Simulation summary

formula & space group & functional & ε$_{2}$^inter(3 eV) & ε$_{2}$^inter(5 eV) \\
\hline
SrCa$_{2}$Al$_{6}$ & P6/mmm, No. 191 & r2SCAN & 14 & 4.1 \\
LaNiZnAl & R3m, No. 160 & r2SCAN & 9.1 & 7.2 \\